* In2TaO5 (space group Cmmm): r2SCAN theoretical band gap 0.33 eV